Simulation summary

1. triclinic FeNb<sub>2</sub>O<sub>7</sub> (P-1, #2): r2SCAN+U+rVV10 average volume per atom 14.4 Å³ per atom